Computed values

compound & symmetry & theory & result \\
\hline
Si2Te & Pmmn & optB86b-vdW & weighted surface energy of the Wulff shape 0.50 J/m2; dominant facet family's share of the equilibrium crystal shape (ECS) area 50 %; flatness of the Wulff polyhedron 2.233; elongation of the equilibrium crystal shape 1.44; equilibrium morphology sphericity 0.78; formation energy at a particle size of 5 nm 0.209 eV atom⁻¹ \\
InGeSe$_{3}$ & P$\bar{3}$1m, trigonal & HSE06 with spin-orbit coupling & computed band gap 1.38 eV \\